first transition state in the aqueous cleavage of the Ge-Si bond of Ge(OH)2-Si on an edge of a ten-atom cage cut from silicon and capped with H, as on a (100) face, with Si elsewhere (a cluster model of SiGe) by F⁻, 3 further explicit waters, etchant at 1 mol/L, associative path; at this point: Ge-F forms / ωB97M-V/SMD//B3LYP-D4 / Ge-Si Wiberg bond order (bond to the leaving group): 0.92 / intrinsic atomic orbital charge on the central Ge: 0.89 e / intrinsic atomic orbital charge on the leaving Si: 0.05 e / Ge-F Wiberg bond order (forming bond): 0.09